Simulation summary

When pyridine adsorbed on GaN(0001), with NH2 on three in four of the top Ga atoms and NH3 on the rest (coverage 0.95 per nm², intact) is calculated with ωB97M-V//r2SCAN+rVV10 (remark: not checked against measurements; the slab has an unscreened polarization field), the Ead (negative values indicate attraction to the surface) is -0.57 eV.
When a Si atom (bonded to 1 H at 1.49 Å and 3 Si at 2.37 to 2.43 Å; 0.5 Å into the Si from the Si/SiO2 interface at the channel's upper face) in a stack of Hf₀.₅Zr₀.₅O₂/SiO₂/(001) Si heterostructure is calculated with PBEsol ΔSCF on HSE06 geometries (remark: atoms' shifts narrowly missed their lab check; one small model of the interface; the frozen core made Si's shifts 12% too large in test molecules), the Si 2p BE shift (reference: mean Si⁰ peak position inside the Si layer) is 0.19 eV, the Si 2p binding-energy shift in the initial-state approximation, referenced to the mean line inside the silicon is -0.02 eV and the final-state part of the Si 2p CLS (vs. Si interior mean) is 0.21 eV.
We ran LDA on Zr-doped rutile TiO₂ (1 Zr replacing Ti in 8 formula units) (coherent epitaxial (101) film on IrO₂ substrate, space group P-1, parent rutile axes, single-domain state at 0 K, strain held fixed) (remark: the same calculation in r2SCAN+rVV10 missed its lab check; a very soft mode makes the permittivity uncertain normal to the film; for one orientation of the dopants; its symmetry isn't settled; undoped rutile TiO2 comes out much too soft) and found that its lower bound on the mean static permittivity is 210, its lower bound on the static permittivity normal to the film is 320, its lower bound on the static permittivity along a is 280, its static relative permittivity along the b axis is 170 and its zero-frequency relative permittivity for E ∥ c is 257.
When an O atom (bonded to 2 In and 1 Ga at 1.84 to 2.17 Å) in amorphous InGaZnO4 (defect-free, quenched sample 4) is calculated with r²SCAN (remark: such values missed their lab check; a learned potential made the glass), the electric quadrupole coupling constant C_Q of the O-17 nucleus is 5.38 MHz and the EFG asymmetry parameter η is 0.58.
When an adlayer of TaCp on Al-terminated Al3Ta(110) (1.4 nm² surface supercell) is calculated with rev-vdW-DF2 (remark: not checked against measurements), the mean reaction energy per adsorbate for forming the adlayer from Ta(s), CH₄(g) and H₂(g), at 0.7 nm⁻² is 5.01 eV, the mean reaction energy per adsorbate for forming the adlayer from Ta(s), CH₄(g) and H₂(g), at 1.4 nm⁻² is 4.59 eV, the mean reaction energy per adsorbate for forming the adlayer from Ta(s), CH₄(g) and H₂(g), at 2.9 nm⁻² is 4.65 eV and the mean reaction energy per adsorbate for forming the adlayer from Ta(s), CH₄(g) and H₂(g), at 4.3 nm⁻² is 5.08 eV.
We ran ωB97M-V//ωB97X-D3(BJ) on the gas-phase dissociation GaBr2⁻ → GaBr⁻ + Br (remark: not checked against measurements) and found that its ΔE_diss(0 K) is 4.31 eV.
We ran PBE0-D3(BJ)//ωB97X-D3(BJ) on the gas-phase dissociation SiH2(NHMe2) → SiH(NHMe2) + H (remark: not checked against measurements) and found that its bond cleavage energy at 0 K is 3.18 eV.
We ran r2SCAN ΔSCF on an O atom (neighbours Ga at 2.00 Å (which has 6 O), Zn at 2.02 Å (4 O), In at 2.19 Å (5 O), In at 2.35 Å (5 O)) in amorphous In-Ga-Zn oxide (In:Ga:Zn = 3:2:1) (defect-free, quenched sample 2) (remark: not checked against measurements; a learned potential made the glass) and found that its O 1s core-level binding energy shift relative to the O average in the defect-free film is -0.52 eV.